cesium hexabromoselenate (space group Fm-3m), (001) in-plane biaxial strain of +1% by r2SCAN+D3(BJ)-ATM → lowest optical phonon at the zone centre (negative if imaginary) 38.98 cm⁻¹, mean electronic relative permittivity 4.053, long-wavelength refractive index (mean over directions) 2.013, birefringence (extraordinary less ordinary index) 0.005
NaAg3I4 (space group P-43m) by PET-OMat-S (machine-learned potential) → volume 38.5 Å³/atom
InScO3 (space group R3c) by mBJ → calculated band gap 4.75 eV
Ti3Cu3Ga2B (space group Amm2) by DFT (PBEsol) → density 6.746 g/cm³, mean distance to the nearest neighbour 2.379 Å, lattice constant a 2.967 Å, lattice constant b 11.96 Å, lattice constant c 6.721 Å, mean distance from the Cu site to its first shell of neighbours 2.435 Å
Mg3CdF8 (space group Cmmm), +4.5% uniaxial strain along [100] by DFT (PBEsol) → energy relative to the unstrained cell 10.59 meV/atom, uniaxial stress, positive in tension 6.169 GPa
FePdNi2 (space group R3m), uniaxial strain ε = -2% along [0001] by DFT (r2SCAN) → lattice constant a 2.622 Å, lattice constant c 24.43 Å, density 9.579 g/cm³, mean distance to the nearest neighbour 2.493 Å, shortest distance from Pd to its first shell of neighbours 2.620 Å, longest distance from Pd to its first shell of neighbours 2.624 Å
SnGe (space group I-4m2), (001) in-plane biaxial strain of +1.6% by DFT (LDA) → density of states within about 0.2 eV of the Fermi level 0.131 states/eV per atom
NbSnS4 (space group P-3m1) by r2SCAN+rVV10 → energy of formation -0.89 eV/atom
GaInO3 (space group R3c) by DFT (PBEsol) → static permittivity 14.9
InGaSe2 (space group R3m) by PBE+D3(BJ) (remark: without LO-TO splitting) → top optical phonon 263 cm-1
FeSb3 (space group Im-3), +4.5% shear strain between [110] and [001] by MACE-MPA-0 (machine-learned potential) → energy relative to the unstrained cell 5.790 meV/atom, shear stress 1.710 GPa
Li3SbNi2O6 (space group C2/c) by DFT (PBE) → lattice constant a 9.979 Å, lattice constant b 9.079 Å, lattice constant c 5.264 Å, density 4.997 g/cm³, mean distance to the nearest neighbour 2.008 Å, β of the conventional cell 97.12 °
CuGaF4 (space group Cmmm), same cell size and shape as CuInF4 by DFT (PBEsol) (remark: doubtful) → density of states within about 0.2 eV of the Fermi level 0.276 states/eV per atom, spin polarisation near the Fermi level -66.89 %
CoCuAl3 (space group P3m1), +2% (11-20) biaxial strain, out-of-plane dimension fixed by EAM (force field) → energy relative to the unstrained cell 6.642 meV/atom, mean in-plane stress, positive in tension 3.133 GPa
Li8CoO6 (space group P6_3cm) by DFT (PBE) (remark: doubtful) → net moment 0.07 μB/atom
In3GaSe2S2 (space group P3m1), (0001) in-plane biaxial strain of +1.5% by HSE06@PBE → calculated band gap 0.57 eV